Task: estimate the DFT (r2SCAN) result for ordered Ge0.5Si0.5O2 (space group P-421m).
Answer: calculated smallest direct gap 3.363 eV

Q: What does r2SCAN+D3(BJ) give for ordered Hg0.25Cd0.75S0.5Se0.5 (space group Pmm2)?
A: The CBM effective mass is 0.08 m_0.

Q: What does rVV10 give for h-boron nitride (space group P63/mmc) (uniaxial [1-100] strain of -2.4%)?
A: The ⟨ε_⊥⟩ is 0.200 %.

Task: estimate the DFT (PBEsol) result for Zr2PbBaO6 (space group Pmm2) (ε_biax = -2% in the (001) plane).
Answer: ΔE vs. the undeformed cell 10.10 meV per atom and half-trace of the in-plane stress tensor (compression negative) -5.219 GPa

Task: estimate the HSE06@PBE result for ordered PbSn2S0.5Se2.5 (space group Cm) (uniaxial [001] strain of -1.5%) (remark: doubtful: the gap is so narrow that the bands may be crossed or inverted).
Answer: calculated E_g 0.03 eV

Q: What does DFT (PBE) give for BaSrCaMgSi2O8 (space group P3m1) (-1.5% uniaxial strain along [0001])?
A: The ΔE vs. the undeformed cell is 2.253 meV per atom and the axial stress under uniaxial loading (tensile positive) is -3.507 GPa.

Task: estimate the DFT (r2SCAN) result for MoYSe3 (space group P3m1) (ε_biax = +1.2% in the (0001) plane).
Answer: DOS within ~0.2 eV of E_F 0.418 states/eV per atom, spin polarisation of the electronic states near the Fermi level -28.73 % and largest atomic spin magnetic moment 1.770 μB

Q: What does GFN1-xTB (tight binding) give for ordered Sn0.375Ge0.625 (space group Pm) (+1% (001) biaxial strain, out-of-plane dimension fixed)?
A: The ΔE vs. the undeformed cell is 1.747 meV per atom and the half-trace of the in-plane stress tensor (compression negative) is 1.050 GPa.